First-principles data

- tetragonal YAl6 [P4/nbm, no. 125], La(Y) defect, 1 out of 4: WC DOS within ~0.4 eV of EF 0.286 states/eV per atom
- Sr3Ti2O6 [I4/mmm], (101) surface, 11.5 Å film: r2SCAN electron work function 1.68 eV
- SrHOBr [C2/m], N substituting for O, 1 in 8: PBEsol cell length a 10.89 Å, length of lattice vector b 4.290 Å, c-axis lattice parameter 7.200 Å, mean distance between the dopant and the closest atom 1.039 Å, relative change in volume per atom 0.254 %
- Al2PAs, (110) film, about 8 Å thick, with Sb for the outermost As: HSE06 calculated energy band gap 1.66 eV
- tetragonal Ti2Al5 [I4/mmm, no. 139]: OFR2 DOS within ~0.4 eV of EF 0.684 states/eV per atom
- monoclinic La3Ag5Zn6 [C2/m, no. 12], neutral Ag(La) defect (17-fold site), calculated in a cell of 28 atoms: r2SCAN average outward relaxation of the first-neighbor shell around the defect -0.055 Å, maximum host-atom displacement 0.259 Å
- tetragonal CaTi2Ga4 [I4/mmm, no. 139]: HSE06 DOS within ~0.2 eV of EF 0.622 states/eV per atom
- tetragonal SrScIn [P4/nmm, no. 129]: r2SCAN formation energy -0.45 eV/atom